Simulation summary

r2SCAN predicts that Cd₅HgSe₄Te₂ in P3m1 (ε_[112̄0] = +1.5%, uniaxial) has a lowest ω_opt(Γ) (< 0 if imaginary) of 16.61 1/cm. PBEsol predicts that ScBiSe₃ in P2₁/m (remark: doubtful) has a static dielectric constant κ of 32. PBEsol predicts that NaLuPoTe in P3m1 (3 + 3 superlattice) has a formation energy per atom of -1.1 eV atom⁻¹. PBEsol gives K₂TiH₅ in P4/mmm a volume of 17 Å3/atom. AM05 predicts that Y₃Ga in Pm3̄m has a formation energy per atom of -0.3 eV atom⁻¹. r2SCAN-L gives HgBeZn₂S₂Se₂ in P2 a formation energy per atom of -0.7 eV atom⁻¹. rVV10 predicts that ZrAg2 in I4/mmm has an average DOS within approximately ±0.2 eV of the Fermi level of 0.595 states/eV per atom and an average vF of 2.430 10⁵ m/s. LAK gives TiAlAg2 in Cmcm (remark: doubtful: it includes the strain energy of another functional's geometry) a formation energy per atom of 0.1 eV atom⁻¹. optB88-vdW predicts that Lu₃Zn₂Ga in P4/mmm has an average DOS within approximately ±0.2 eV of the Fermi level of 0.763 states/eV per atom. PBEsol predicts that Ca₄SeSF₄ in Cmmm has an isotropic aggregate VP of 5.379 km s⁻¹, a vt (polycrystal) of 2.704 km s⁻¹ and an elastic-constant Debye temperature TD of 353.7 K. MACE-MPA-0 (machine-learned potential) gives CaGeN in P4/nmm (ε_[001] = +1%, uniaxial) a volume of 16 Å3/atom. LDA gives Ba₃Y in Cmmm a calculated electronic band gap of 0.0 eV.